Computed values

formula  space group  system  functional  remark  result  measured
AuGaS2  Cc  (010) surface, 8.4 Å film  HSE  -  calculated band-gap energy 2.8 eV  -
monoclinic Co₂AsO₄Cl  P2₁/m  Si_As, 1 in 4  vdW-DF-cx  -  calculated ε(lowest unoccupied) − ε(highest occupied) 0.000 eV  -
orthorhombic Ca₂MgO₃  Immm  S_O (site 2 of 2), 1 in 15  r²SCAN  -  energy of substitution 3.1 eV  -
LaRh2P2  P4/nmm  (100) surface, 6.2 Å film  GGA-PBEsol  -  calculated band-gap energy 0.0 eV  -
Hf2TiTe6  R-3  sheet, 2 layers  HISS  doubtful: the k-mesh, or the interpolation on it, may be too coarse  N(E) within ~0.2 eV of EF 0.104 states/eV per atom  -
tetragonal ordered YIr₂Ge₁.₅Si₀.₅  P4̄m2  V_Ir⁰ (site 3 of 3), 30-atom cell  r²SCAN  -  N(E) within ~0.4 eV of EF 0.394 states/eV per atom  -
rhombohedral TaNb₂C₂(112̄0) surface  R3̄m  9.4 Å film  GGA-PBEsol  -  N(E) within ~0.2 eV of EF 0.613 states/eV per atom  -
BaBi2O6  P-31m  (10-11) surface, 11.1 Å film  HSE  -  calculated band-gap energy 2.8 eV  bulk BaBi2O6 (P-31m): optical gap 2.6 eV (diffuse reflectance)
monoclinic ordered In₀.₅Ga₀.₅S₀.₁₂₅Se₀.₈₇₅  Cm  S_In⁰ (site 3 of 4), 48-atom cell, from the pure elements  r2SCAN+rVV10  doubtful: it includes the strain energy of another functional's geometry  E_form 2.4 eV  -
SnGe4Si  Cm  (010) surface, 6.1 Å film, hydrogen-capped  HSE  -  calculated lowest direct band-gap energy E_dir 2.014 eV; surface energy γ relative to the bulk crystal and gas-phase H₂ 0.260 J/m^2  -
tetragonal Fe₂PtPdNi₂(110) surface  P4/mmm  11.1 Å film  PET-OMat-S (machine-learned potential)  -  surface energy 2.0 J/m^2  -
monoclinic TaSn₃SSe₇  Pm  nanosheet, 2 layers  r²SCAN  -  N(E) within ~0.2 eV of EF 0.147 states/eV per atom  -
MgHf2C  P63/mmc  neutral Mg vacancy, 32-atom cell  HSE12  -  N(E) within ~0.4 eV of EF 0.405 states/eV per atom  -
orthorhombic Pd₈CuSi₂  Immm  -  GGA-PBEsol  -  N(E) within ~0.4 eV of EF 0.510 states/eV per atom  -
monoclinic Mn₂Al₃Si₂  Cm  -  r²SCAN  -  length of lattice vector a 8.225 angstrom; unit-cell edge length b 2.987 angstrom; unit-cell edge length c 8.227 angstrom  -
tetragonal TiCo₃Al₂  P4/mmm  -  r²SCAN  -  net magnetization 0.2 μB/atom  -